Simulation summary

Within Meep, on r²SCAN, L12 YIn<sub>3</sub> is found to have an extinction ratio of the wire grid at 248 nm of 23.6 dB and a pass-axis transmittance of the wire grid at 248 nm of 51 %. Within DFT-r2SCAN, Zr<sub>5</sub>N<sub>2</sub> (R-3m) is found to have a largest local moment of 0.26 μB, a saturation magnetisation μ_0M_s of 0.11 T and an absolute DOS spin polarization at E<sub>F</sub> of 13 %. Within DFT-r2SCAN, Co<sub>2</sub>Ni<sub>4</sub>Cu (I4/mmm) is found to have a V/N of 10.7 Å3/atom. YCuAs2 (P4/nmm) was studied in DFT-PBEsol, where its ω<sub>ln</sub> equals 14.1 meV, its London penetration depth λ<sub>L</sub> in the clean limit equals 44 nm, its intrinsic coherence length ξ<sub>0</sub> equals 5528 nm, its superconducting gap anisotropy on the Fermi surface equals 246 % and its product λ⟨ω²⟩ of EPC constant and mean square phonon frequency equals 101 meV².